Simulation summary

Q: What does PBE give for Pd3PbBiS2 (R-3m, #166) (compare: mixture)?
A: The volume in PBE is 21.75 Å³ per atom and the formation energy in PBE is -0.377 eV per atom.

Q: What does PBE give for Li2CdSnS4 (Pmn21)?
A: The density is 3.32 g/cm³, the energy above competing phases is -21 meV/atom and the cohesive energy is 3.30 eV/atom.

Q: What does r2SCAN+rVV10 give for CsAuBrCl2 (I4/mcm, #140)?
A: The computed band gap is 0.00 eV.

Task: estimate the r2SCAN result for CaW2O7 (Cmc21, #36).
Answer: density 6.53 g/cm³, energy above competing phases 70 meV/atom and cohesive energy 6.37 eV/atom

Task: estimate the r2SCAN+U result for CsVTeO6 (Ima2, #46).
Answer: computed band gap 2.32 eV

Q: What does r2SCAN give for Zr2TlN MAX phase?
A: The net magnetic moment is 0.00 μB per atom.

Task: estimate the r2SCAN+U result for CrMoO4 (I41md).
Answer: energy above competing phases -22 meV/atom

Q: What does r2SCANh give for Li4MgSeO6 (C2)?
A: The computed band gap is 4.55 eV.

Task: estimate the r2SCAN result for TiTe (P63/mmc).
Answer: shear modulus 45 GPa and Young's modulus 107 GPa

Q: What does r2SCAN+U give for FePdCl6 (C2)?
A: The density is 3.14 g/cm³.

Q: What does r2SCAN+rVV10 give for Tl3SbSe4 (I-43m, #217)?
A: The density is 7.17 g/cm³, the energy above competing phases is 28 meV/atom and the cohesive energy is 2.93 eV/atom.

Q: What does r2SCAN+D4 give for SiI2ClF5 (P1)?
A: The computed least direct gap is 1.79 eV.